Computed values

Task: estimate the DD-PBE0 on HSE06 geometries result for a Moᵢ center in 4H-silicon carbide (4H polytype, charge +2, spin 1, about Cs symmetry, nucleus: Si with 4 C at 1.76 to 2.04 Å and 1 Mo at 2.24 Å, 2.24 Å from the atom with the most spin, mean of 2 alike) (remark: the ground state is unsure; the isotropic part lacks core polarization).
Answer: isotropic ²⁹Si hyperfine coupling a 12.9 MHz and axial ²⁹Si hyperfine coupling b (A∥ = a + 2b) 1.10 MHz

Task: estimate the r²SCAN on HSE06 geometries result for Nᵢ–S_{Si} in diamond cubic silicon (space group #227) (charge 0, spin 1/2, about Cs symmetry, nucleus: Si with 4 Si at 2.36 to 2.37 Å, 3.8 Å from the atom with the most spin, mean of 2 alike) (remark: the cell is far too small for this state; the isotropic part lacks core polarization).
Answer: isotropic ²⁹Si hyperfine coupling a -22.0 MHz and axial ²⁹Si hyperfine coupling b (A∥ = a + 2b) -1.08 MHz